Calculated properties

Compound; Space group; Case; observed; Functional; Remark; Result
AuCu3-type Sn3Y(1 1 1) surface; Pm-3m; thickness t = 5.4 Å; -; PW91; -; electron work function 4.0 eV
Ga3InSeS3; P3m1; -; -; PBE+D3(BJ); -; CBM effective mass 0.17 m_e
Ta2O5; Cmmm; -; Ta2O5 (phase not stated): formation enthalpy = -2100 kJ/mol (298 K); PBE; -; formation enthalpy -2.8 eV atom⁻¹
Si2GeC; P-4m2; -; -; LDA; doubtful: the cell and its end members may not have kept one structure; energy of mixing ΔE_mix (reference states: SiC and SiGe, both in space group F-43m) 419.4 meV per atom
GaN(10-10) surface; -; thickness t = 5.5 Å; bulk GaN (hexagonal, P63mc): band gap = 3.4 eV; PBE; -; calculated smallest direct gap 2.156 eV
ScBi3O4Se2; Amm2; -; -; PBE; -; V/N 18 Å³/atom
NbSiC2; P63mc; Ga atom occupying a Si lattice site (Ga_Si), substituted fraction x = 1/8; -; PBE; doubtful; average nearest-neighbor distance at the 4-coordinate dopant site 2.066 Å
Rb3KSe2Br6Cl6; R3m; -; -; SevenNet-l3i5 (machine-learned potential); doubtful: it includes the strain energy of another functional's geometry; formation enthalpy -1.1 eV atom⁻¹
Ta2CN(11-20) surface; P3m1; thickness t = 9.7 Å; -; PBEsol; -; N(E) within ~0.2 eV of E_F 0.488 states/eV per atom
PtNi7; Fm-3m; -; -; WC; -; "N(E) within ~0.4 eV of E_F 1.538 states/eV per atom; spin polarization around the Fermi energy -62.09 %; maximum atom-resolved spin moment 0.802 μ_B"
W2Nb2SSe7; P3m1; neutral W-on-Nb antisite defect (W_Nb) (site 1 of 2), supercell of 48 atoms; -; r²SCAN; -; N(E) within ~0.4 eV of E_F 0.321 states/eV per atom
ordered Sn0.5Si0.5O2; C2; -; -; MACE-MPA-0 (machine-learned potential); -; incompressibility 21 GPa